First-principles data

Calculations on MnGe (P213) with PET-OMat-S (machine-learned potential) yield a heat of formation of -0.15 eV atom⁻¹. Calculations on MoCrW (P-4m2) with BLYP yield a DOS within ~0.4 eV of E_F of 1.225 states/eV per atom. With HSE06 hybrid DFT, we obtain for TiNbRu2Co2 (Imm2) (+1.5% biaxial strain in the (010) plane) a DOS within ~0.2 eV of E_F of 0.862 states/eV per atom, a total energy per atom referenced to zero strain of 6.478 meV atom⁻¹ and a mean in-plane stress (negative in compression) of 4.756 GPa. With GGA-PBEsol, we obtain for monoclinic SnHfO4 (Cc) an electron effective mass m* of 0.99 m_e.